ordered Cd0.25Hg0.75Te (I-42m, tetragonal), at 3 GPa | r²SCANh | computed Eg 0.50 eV
La2GaNiB2N2 (P-4m2, tetragonal) | HISS+SOC | computed Eg 0.00 eV